formula	space group	system	functional	a-axis length [angstrom]	b [angstrom]	length of lattice vector c [angstrom]	calculated density [g/cm3]	mean nearest-neighbour distance [angstrom]	minimum distance from N to its nearest neighbors [angstrom]
TaMo5N6	C2/m	(001)-plane biaxial strain: +3%	LDA	15.12	2.915	5.545	10.12	2.164	2.153